Calculated properties

According to GGA-PBE, Ag3Sn [Fm-3m] has an average DOS within approximately ±0.2 eV of the Fermi level of 0.232 states/eV per atom and an average Fermi velocity of 11.12 10⁵ m/s. According to LAK, intermetallic RuIr [No. 166] (+2.4% shear strain between [0001] and [1-100]) has an average DOS within approximately ±0.2 eV of the Fermi level of 0.920 states/eV per atom, an average Fermi velocity of 6.900 10⁵ m/s, a total energy per atom referenced to zero strain of 5.134 meV atom⁻¹ and a shear stress component of 4.746 GPa. At the GGA-PBE level, WNbC2 [P4/mmm] shows an average DOS within approximately ±0.2 eV of the Fermi level of 0.404 states/eV per atom and an average Fermi velocity of 8.135 10⁵ m/s. According to GGA-PBE, intermetallic CoCu [No. 12] (+1.12% shear strain between [001] and [010]) has an average DOS within approximately ±0.2 eV of the Fermi level of 0.982 states/eV per atom, an average Fermi velocity of 2.613 10⁵ m/s, a DOS spin polarization near E$_{F}$ of -65.42 %, a largest atomic spin magnetic moment of 1.596 μ_B, a total energy per atom referenced to zero strain of 0.318 meV atom⁻¹ and a shear stress component of 0.775 GPa.